Computed values

Crystal, Symmetry, Case, Method, Remark, Transition level above valence band (+1/0) [eV], Transition level below conduction band (+1/0) [eV]
Ge4S3Se, "P-1, triclinic", "substitutional silicon on the germanium site, an ordered alloy, on the 2i site with 3 S neighbours at a mean 2.44 Å", DD-RSH-CAM, a charge may not be stable, 0.10, 1.47